Simulation summary

monoclinic Br$_{3}$Ca$_{2}$P$_{3}$Si$_{2}$ in Cm, #8 was studied in DFT-PBEsol, where its average P nearest-neighbor distance equals 2.148 angstrom.